First-principles data

Q: What does DFT-HSE06 give for HfTaNb (Imma)?
A: The computed VBM–CBM gap is 0.00 eV.

Q: What does DFT-PBEsol give for ScAlN2 (R3m, rhombohedral) (uniaxially strained by +2% along [0001])?
A: The avg. transverse strain εT is -0.478 %.